DFT results

O<sub>6</sub>ScV<sub>2</sub> (Cm, #8) (temperature: 100) was studied in r2SCAN+U (remark: without scattering by spins), where its lattice thermal conductivity in its best direction at 100 K by the Boltzmann equation in r2SCAN+U equals 11.38 W/(m K), its mean lattice thermal conductivity with one isotope of each element at 100 K by the Boltzmann equation in r2SCAN+U equals 8.30 W/(m K), its lattice thermal conductivity along a at 100 K by the Boltzmann equation in r2SCAN+U equals 7.25 W/(m K), its lattice thermal conductivity along b at 100 K by the Boltzmann equation in r2SCAN+U equals 9.25 W/(m K) and its lattice thermal conductivity along c at 100 K by the Boltzmann equation in r2SCAN+U equals 9.55 W/(m K).